Simulation summary

| Compound | Symmetry | Functional | Result |
|---|---|---|---|
| HgZnF5 | #15 | DFT-r2SCAN | volume 14.1 Å³ per atom |
| Hf4Mn3Rh | #10 | DFT-r2SCAN | log moment slope with log volume 1.48; hydrostatic bulk modulus 104 GPa |